Within r²SCAN+rVV10, AlMe2(OiPr) adsorbed on bare β-Si3N4(0001) (not dissociated, surface concentration 0.67E14 cm-2) (remark: the surface is metastable, as it has a lower form; at best metastable, as a reacted form is lower in r2SCAN+rVV10) is found to have a shortest bond from adsorbate C to surface Si of 1.90 Å, a shortest bond from adsorbate Al to surface N of 1.80 Å, a shortest bond from adsorbate O to surface Si of 1.72 Å, a largest change in Al-C bond length on adsorption of 0.313 Å, a largest change in Al-O bond length on adsorption of 0.200 Å and a largest change in C-O bond length on adsorption of 0.070 Å.
Within r²SCAN+rVV10, a shorted capacitor of polar (Pca21) Hf0.5Zr0.5O2 (001) between Si-ended CoSi2(001) electrodes (8 cation planes thick, ordered alloy, fluorite-type CoSi2 strained to fit the film, abrupt single-domain model, polarization counted from cubic fluorite, with 1/2 F added for each outermost cation at its top interface, polarized toward the top interface, at the interface that the polarization points toward) (remark: not checked against measurements; the electrode is strained by up to 5.1%) is found to have an areal density of contacts from the film's Zr to the electrode's Si of 15.1 per nm², a shortest length of contacts from the film's Zr to the electrode's Si of 2.98 Å and a mean length of contacts from the film's Zr to the electrode's Si of 3.20 Å.